formula & system & method & remark & result \\
\hline
fluorine-passivated Ge(100)-2×1 surface with one fluorine atom on each dimer atom & etch step (*Ge)2(*GeF)GeF + HCl(g) → (*Ge)2GeClF + *GeHF (HCl breaking the Ge-Ge dimer bond), 1.28 nm² supercell & transition-state theory on HSE06-D3(BJ)//r2SCAN+rVV10 with a ωB97M-V cluster correction & r2SCAN+rVV10 missed its lab check on barriers & log10 of the forward rate per vacant site (s⁻¹) from the gas at a reactant partial pressure of 1 Torr and 25 °C -13.0; log10 of the forward rate per vacant site (s⁻¹) from the gas at a reactant partial pressure of 1 Torr and 250 °C -6.0; log10 of the forward rate per vacant site (s⁻¹) from the gas at a reactant partial pressure of 1 Torr and 600 °C -2.1; base-10 logarithm of the first-order rate constant in s⁻¹ for reaction of the adsorbed reactant at 25 °C -7.8; base-10 logarithm of the first-order rate constant in s⁻¹ for reaction of the adsorbed reactant at 250 °C 1.1; base-10 logarithm of the first-order rate constant in s⁻¹ for reaction of the adsorbed reactant at 600 °C 5.8 \\
OH-terminated α-cristobalite SiO$_{2}$(101), 4.9 single SiOH/nm² & reaction O-Co(EtCp)* + H2O → O-Co(OH)* + EtCpH (co-reactant's ligand exchange; following O-H* + Co(EtCp)2 → O-Co(EtCp)* + EtCpH; the grafted Co is bonded to one O and one OH of the surface), surface cell area 1.63 nm² & transition-state theory on rev-vdW-DF2//r2SCAN+rVV10 & r2SCAN+rVV10 missed its lab check on barriers; a spin crossing wasn't calculated; the products lie above the transition state & log10 of the rate in s⁻¹ per unoccupied site for gas-phase reactant at 1 Torr crossing the barrier at 300 °C -0.3; log10 of the rate in s⁻¹ per unoccupied site for gas-phase reactant at 1 Torr crossing the barrier at 400 °C 0.0 \\
Si(110) with a single hydrogen atom chemisorbed on each first-layer silicon atom & etch step (*Si)(*SiH)2Si(OCH3) + HF(g) → (*Si)(*SiH)SiF(OCH3) + *SiH2 (HF breaking the Si-Si chain bond), 1.25 nm² supercell & transition-state theory on r2SCAN+rVV10 & this method missed its lab check on barriers & log10 of the forward rate per vacant site (s⁻¹) from the gas at a reactant partial pressure of 1 Torr and 25 °C -19.9; log10 of the forward rate per vacant site (s⁻¹) from the gas at a reactant partial pressure of 1 Torr and 250 °C -10.2; log10 of the forward rate per vacant site (s⁻¹) from the gas at a reactant partial pressure of 1 Torr and 600 °C -4.9; base-10 logarithm of the first-order rate constant in s⁻¹ for reaction of the adsorbed reactant at 25 °C -15.7; base-10 logarithm of the first-order rate constant in s⁻¹ for reaction of the adsorbed reactant at 250 °C -3.6; base-10 logarithm of the first-order rate constant in s⁻¹ for reaction of the adsorbed reactant at 600 °C 2.9 \\
diamond(111):H at one monolayer, one H bonded to each outermost C atom & etch step (*C)3CH + H(g) → (*C)2CH2 + *C• (H• breaking the C-C back bond), 0.88 nm² supercell & transition-state theory on HSE06-D3(BJ)//r2SCAN+rVV10 with a ωB97M-V cluster correction & r2SCAN+rVV10 missed its lab check on barriers; a lower path may exist; semilocal DFT tends to lower or remove radicals' barriers & log10 of the forward rate per vacant site (s⁻¹) from the gas at a reactant partial pressure of 1 Torr and 25 °C -36.4; log10 of the forward rate per vacant site (s⁻¹) from the gas at a reactant partial pressure of 1 Torr and 250 °C -18.7; log10 of the forward rate per vacant site (s⁻¹) from the gas at a reactant partial pressure of 1 Torr and 600 °C -9.3 \\